DFT results

We ran RPBE//rev-vdW-DF2 on the elementary step Ti(NH₂)F₂* + H* → Ti(NH₂)F* + HF* on N/Ti-terminated TiN(100) (remark: freeing the products takes more than this barrier; a reactant or product has no intact minimum) and found that its activation barrier from the separately adsorbed reactants is 1.62 eV.
We ran r2SCAN+rVV10//rev-vdW-DF2 on the elementary step *Al(CH₃)₂ + *WOCl₄ → *Al(CH₃)₂Cl + *WOCl₃ on the W(110) surface (remark: the same calculation in rev-vdW-DF2 missed its lab check; the saddle is only one stage's, and another may be higher; the barrier may be too low, as DFT didn't follow the whole path; DFT didn't follow the whole path; the top lies below the separated reactants or products) and found that its activation barrier from the separately adsorbed reactants is -0.03 eV.